Crystal	Symmetry	Case	Functional	Remark	log10 of the vacancy concentration per host atom required to trap 50% of the O at 100 °C	log10 of the vacancy concentration per host atom required to trap 50% of the O at 400 °C	log10 of the vacancy concentration per host atom required to trap 50% of the O at 800 °C
titanium silicocarbide (Ti3SiC2)	P63/mmc	oxygen trapped by the silicon vacancy	PBEsol on rescaled r2SCAN geometries	not checked against measurements; the lowest interstitial has a host atom off its site, which may take a high barrier to reach	-16.5	-9.3	-5.9